- PbHgAsBr [R3m]: PET-OMAD-S (machine-learned potential) (remark: without LO-TO splitting) highest zone-center phonon frequency 233 cm-1
- Cu3Cl2Br [I4/mmm]: PET-OMAD-S (machine-learned potential) (remark: without LO-TO splitting) highest zone-center phonon frequency 205 cm-1
- ordered Hf0.5Ti0.5Ge [No. 51]: MACE-MPA-0 (machine-learned potential) (remark: without LO-TO splitting) highest zone-center phonon frequency 225 cm-1
- graphite (C) [No. 194], (0001) plane strained biaxially by +3%, remaining dimensions unchanged: r2SCAN+rVV10 (remark: without LO-TO splitting) highest zone-center phonon frequency 1405 cm-1; vs observed: unstrained C (graphite, P63/mmc): highest zone-centre phonon 1588 cm⁻¹ (E2u intralayer mode, IR active, infrared reflectance)
- WTe2, sheet, +1% biaxial strain in its plane: PET-OMAD-S (machine-learned potential) (remark: without LO-TO splitting) highest zone-center phonon frequency 241 cm-1
- ordered Ga0.5Al0.5P [No. 115]: DFT-PBE (remark: without LO-TO splitting) highest zone-center phonon frequency 423 cm-1
- ordered CdSe0.5Te0.5 [No. 156], biaxially strained by +3% in the (0001) plane: PET-OMat-S (machine-learned potential) (remark: without LO-TO splitting) highest zone-center phonon frequency 159 cm-1
- Pb2OSe [No. 115]: DFT (LDA) (remark: without LO-TO splitting) highest zone-center phonon frequency 175 cm-1
- Si [C2/m], +3.6% uniaxial strain along [100]: PET-MAD-S 1.6 (machine-learned potential) (remark: without LO-TO splitting) highest zone-center phonon frequency 527 cm-1; vs observed: unstrained Si (diamond, Fd-3m): highest zone-centre phonon 521 cm⁻¹ (Raman scattering)
- Co3Pd3In2Bi2 [No. 25]: PET-OMat-S (machine-learned potential) (remark: without LO-TO splitting) highest zone-center phonon frequency 242 cm-1
- ordered CuAl0.75Ga0.25O2 [No. 164]: MACE-MPA-0 (machine-learned potential) (remark: without LO-TO splitting) highest zone-center phonon frequency 747 cm-1
- Ta2MoIn [Fm-3m]: PET-OMat-S (machine-learned potential) (remark: without LO-TO splitting) highest zone-center phonon frequency 192 cm-1
- ScAg3C [No. 221]: PET-OMat-S (machine-learned potential) (remark: without LO-TO splitting) highest zone-center phonon frequency 437 cm-1
- Cd2BeS3 [No. 156]: DFT-PBEsol (remark: without LO-TO splitting) highest zone-center phonon frequency 597 cm-1
- AlW2 [No. 69]: MACE-MPA-0 (machine-learned potential) (remark: without LO-TO splitting) highest zone-center phonon frequency 281 cm-1
- TaSe2, two-dimensional crystal: DFT-PBE (remark: without LO-TO splitting) highest zone-center phonon frequency 258 cm-1